Computed values

According to rev-vdW-DF2//r2SCAN+rVV10, the reaction O(surface) + F2(g) → 2 F(surface) + 1/2 O2(g) on rearranged configuration of F-bearing a-SiO2 after F-for-O substitution (2.1 O nm⁻², 2 F per O) (1.45 nm² cell) (remark: not checked against measurements; one patch of a glass that a learned potential made) has a ΔEr averaged over coverage from 0 to this value of -4.02 eV. According to r2SCAN+rVV10, the reaction HF(g) → F(surface) + 1/2 H2(g) on initially bare Si(100), with buckled dimers (p(2×2)), after adsorbing 1.7 F per nm² (1.18 nm² cell) (remark: this method missed its lab check on metals) has a ΔEr averaged over coverage from 0 to this value of -2.05 eV. According to RPBE//r2SCAN+rVV10, the reaction HCl(g) → Cl(surface) + 1/2 H2(g) on initially clean Ag(111) after adsorption of 3.5 Cl atoms per nm² (0.86 nm² cell) (remark: r2SCAN+rVV10 missed its lab check) has a ΔEr averaged over coverage from 0 to this value of -0.34 eV. At the r2SCAN+rVV10 level, the reaction O(surface) + 2 HF(g) → 2 F(surface) + H2O(g) on rearranged form of amorphous HfO2 with F, after replacing 3.3 O per nm² by 2 F each (1.20 nm² cell) (remark: not checked against measurements; a rebuilt layer, which a real surface needn't reach; one patch of a glass that a learned potential made; the slab may be too thin) shows a ΔEr averaged over coverage from 0 to this value of -1.69 eV and a ΔEr averaged over the coverage interval starting at 2.5 nm⁻² and ending at this coverage of -1.70 eV. According to r2SCAN+rVV10, the reaction 1/2 H2(g) → H(surface) on initially clean Al(100) after adsorption of 12.6 H atoms per nm² (1.27 nm² cell) (remark: this method missed its lab check) has a ΔEr averaged over coverage from 0 to this value of -0.06 eV and a ΔEr averaged over the coverage interval starting at 9.4 nm⁻² and ending at this coverage of -0.08 eV. At the HSE06//r2SCAN+rVV10 level, the reaction H(g) → H(surface) on 1L-MoS2 after adsorption of 1.4 H/nm² (1.40 nm² cell) (remark: not checked against measurements) shows a ΔEr averaged over coverage from 0 to this value of -0.74 eV. According to (RPA+rSE)@PBEsol//r2SCAN+rVV10, the reaction HCl(g) → HCl(surface, split or whole) on hydroxylated α-Al2O3(0001), with 15.3 bridging OH per nm², after adsorbing 4.4 HCl per nm² (1.37 nm² cell) (remark: not checked against measurements) has a ΔEr averaged over coverage from 0 to this value of -0.56 eV. According to RPBE//r2SCAN+rVV10, the reaction 1/2 S2(g) → S(surface) on initially clean Cu(110) after adsorption of 1.4 S atoms per nm² (0.72 nm² cell) (remark: r2SCAN+rVV10 missed its lab check) has a ΔEr averaged over coverage from 0 to this value of -1.96 eV. According to RPBE//r2SCAN+rVV10, the reaction F(g) → F(surface) on initially clean Ge(100)-p(2×2) with buckled dimers after adsorption of 6.3 F atoms per nm² (1.28 nm² cell) (remark: r2SCAN+rVV10 missed its lab check on metals) has a ΔEr averaged over coverage from 0 to this value of -4.26 eV. At the HSE06//r2SCAN+rVV10 level, the reaction HF(g) → HF(surface, split or whole) on initially bare Si0.5Ge0.5(100), with buckled dimers (p(2×2)), after adsorbing 6.5 HF per nm² (1.23 nm² cell) (remark: r2SCAN+rVV10 missed its lab check on metals; a rebuilt layer, which a real surface needn't reach; one random arrangement of the alloy) shows a ΔEr averaged over coverage from 0 to this value of -1.91 eV and a ΔEr averaged over the coverage interval starting at 4.9 nm⁻² and ending at this coverage of -1.11 eV. According to r2SCAN+rVV10, the reaction N(surface) + 3 HF(g) → 3 F(surface) + NH3(g) on TiN(100), bare before modification, with each of 2.8 N per nm² replaced by 3 F (0.71 nm² cell) (remark: not checked against measurements; a rebuilt layer, which a real surface needn't reach) has a ΔEr averaged over coverage from 0 to this value of -3.48 eV and a ΔEr averaged over the coverage interval starting at 1.4 nm⁻² and ending at this coverage of -3.38 eV. According to RPBE//r2SCAN+rVV10, the reaction HF(g) → F(surface) + 1/2 H2(g) on initially bare Mo(100), after adsorbing 10.1 F per nm² (0.79 nm² cell) (remark: r2SCAN+rVV10 missed its lab check; r2SCAN+rVV10's magnetism here may be an artefact) has a ΔEr averaged over coverage from 0 to this value of -1.25 eV. According to RPBE//r2SCAN+rVV10, the reaction N(surface) + 3 HF(g) → 3 F(surface) + NH3(g) on initially bare β-Si3N4(10-10), after replacing 4.5 N per nm² by 3 F each (1.32 nm² cell) (remark: not checked against measurements; a rebuilt layer, which a real surface needn't reach) has a ΔEr averaged over coverage from 0 to this value of -5.39 eV and a ΔEr averaged over the coverage interval starting at 3.0 nm⁻² and ending at this coverage of -5.15 eV. At the RPBE//r2SCAN+rVV10 level, the reaction OH(surface) + 1/2 Br2(g) → Br(surface) + 1/2 O2(g) + 1/2 H2(g) on hydroxylated β-Ga2O3(010), with 5.8 terminal OH and 5.8 bridging OH per nm², after replacing 2.9 OH per nm² by Br (1.37 nm² cell) (remark: not checked against measurements) shows a ΔEr averaged over coverage from 0 to this value of 1.31 eV. At the rev-vdW-DF2//r2SCAN+rVV10 level, the reaction 1/2 H2(g) → H(surface) on initially clean amorphous InGaZnO4 with 6.9 adsorbed H atoms per nm² (1.16 nm² cell) (remark: not checked against measurements; a rebuilt layer, which a real surface needn't reach; one patch of a glass that a learned potential made) shows a ΔEr averaged over coverage from 0 to this value of -0.51 eV and a ΔEr averaged over the coverage interval starting at 5.2 nm⁻² and ending at this coverage of -0.28 eV. At the RPBE//r2SCAN+rVV10 level, the reaction HF(g) → F(surface) + 1/2 H2(g) on initially bare GaN(10-10), after adsorbing 12.2 F per nm² (0.99 nm² cell) (remark: not checked against measurements; a rebuilt layer, which a real surface needn't reach) shows a ΔEr averaged over coverage from 0 to this value of -0.27 eV. According to RPBE//r2SCAN+rVV10, the reaction 1/2 H2(g) → H(surface) on initially bare bixbyite In2O3(111) surface at hydrogen coverage of 2.3 atoms nm⁻² (1.78 nm² cell) (remark: not checked against measurements; electrons probably enter the slab's conduction band, so it's sensitive to the cell and method) has a ΔEr averaged over coverage from 0 to this value of -0.48 eV. At the rev-vdW-DF2//r2SCAN+rVV10 level, the reaction HCl(g) → Cl(surface) + 1/2 H2(g) on initially clean Pt(110) after adsorption of 9.2 Cl atoms per nm² (0.87 nm² cell) (remark: r2SCAN+rVV10 missed its lab check; its electronic state is in doubt; r2SCAN+rVV10's magnetism here may be an artefact) shows a ΔEr averaged over coverage from 0 to this value of -0.71 eV. At the r2SCAN+rVV10 level, the reaction HCl(g) → Cl(surface) + 1/2 H2(g) on initially clean Ru(0001) after adsorption of 4.0 Cl atoms per nm² (0.76 nm² cell) (remark: this method missed its lab check) shows a ΔEr averaged over coverage from 0 to this value of -1.87 eV. At the HSE06//r2SCAN+rVV10 level, the reaction O(surface) + Cl2(g) → 2 Cl(surface) + 1/2 O2(g) on initially bare bixbyite Y2O3(111), after replacing 6.2 O per nm² by 2 Cl each (1.94 nm² cell) (remark: not checked against measurements; a rebuilt layer, which a real surface needn't reach) shows a ΔEr averaged over coverage from 0 to this value of -1.32 eV. According to rev-vdW-DF2//r2SCAN+rVV10, the reaction HF(g) → HF(surface, split or whole) on initially clean (010) facet of α-phase MoO3 with HF adsorbed to a surface density of 3.1 × 10¹⁴ molecules/cm² (1.29 nm² cell) (remark: not checked against measurements; the slab may be too thin) has a ΔEr averaged over coverage from 0 to this value of -0.37 eV and a ΔEr averaged over the coverage interval starting at 1.5 nm⁻² and ending at this coverage of -0.46 eV. According to rev-vdW-DF2//r2SCAN+rVV10, the reaction NH2(surface) + HCl(g) → Cl(surface) + NH3(g) on AlN(10-10), with one NH2 on each top Al and one H on each top N, after replacing 6.5 NH2 per nm² by Cl (0.93 nm² cell) (remark: not checked against measurements) has a ΔEr averaged over coverage from 0 to this value of -0.76 eV and a ΔEr averaged over the coverage interval starting at 4.3 nm⁻² and ending at this coverage of -0.41 eV. At the rev-vdW-DF2//r2SCAN+rVV10 level, the reaction 1/2 H2(g) → H(surface) on (010)-oriented NiSi (Pnma axes, b shortest) with 14.2 hydrogen atoms per square nanometer adsorbed on its previously bare surface (1.13 nm² cell) (remark: not checked against measurements; a rebuilt layer, which a real surface needn't reach; the starting surface has a lower form) shows a ΔEr averaged over coverage from 0 to this value of -0.27 eV and a ΔEr averaged over the coverage interval starting at 10.6 nm⁻² and ending at this coverage of -0.06 eV. According to RPBE//r2SCAN+rVV10, the reaction O(g) → O(surface) on initially unpassivated RuAl(110) with oxygen adsorbed to an areal density of 4.0 atoms/nm² (1.00 nm² cell) (remark: r2SCAN+rVV10 missed its lab check; r2SCAN+rVV10's magnetism here may be an artefact; this coverage is unstable against its neighbours, or a lower structure was missed) has a ΔEr averaged over coverage from 0 to this value of -5.51 eV.